Simulation summary

| crystal | system | method | remark | κ_ph at 300 K for a 20 nm phonon-boundary scattering length [W/(m K)] | κ_ph at 300 K for a 100 nm phonon-boundary scattering length [W/(m K)] | κ_ph at 300 K for a 1000 nm phonon-boundary scattering length [W/(m K)] |
|---|---|---|---|---|---|---|
| zinc-blende silicon carbide | copper interstitial, net charge +1 per defect, number density 1 x 10^20/cm^3, scattering by free charge carriers excluded | PBEsol (partly with r2SCAN force constants) + T-matrix and Boltzmann transport | the same calculation in r2SCAN missed its lab check on dopants that give free carriers; the defect's scattering is probably a little low; may not be converged in the phonon mesh | 29.7 | 64.6 | 105 |